When the Si3Ge/a-Zn0.6Al0.4O1.2 interface is calculated with r2SCAN with hybrid band edges (remark: a learned potential made the glass; this method failed its lab check), the Ec(Zn0.6Al0.4O1.2) - Ec(Si3Ge) is -0.019 eV and the Ev(Si3Ge) - Ev(Zn0.6Al0.4O1.2) is 3.842 eV.
When P-62m Pd2Si(0001) on 6H SiC(0001)B is calculated with r2SCAN+rVV10 with HSE06 band edges (remark: this method failed a lab check: a barrier's change between two metals on one substrate), the ΦBn is 1.60 eV and the ΦBp is 1.31 eV.
When a WSi2 contact on F-terminated diamond (110) is calculated with r2SCAN with HSE06 band edges (remark: this method failed its lab check), the ΦBn is 1.51 eV and the ΦBp is 3.78 eV.
When monolayer TiS3 on Sb(01-12) is calculated with r2SCAN+rVV10 with HSE06 band edges (remark: this method failed a lab check: a barrier's change between two contacts, against spectra), the ΦBn is 0.288 eV and the ΦBp is 0.827 eV.